formula  space group  functional  avg. distance from Si to its 6 NNs [angstrom]
monoclinic Pt$_{3}$PdCoNiSi$_{6}$  Pm  r2SCAN  2.471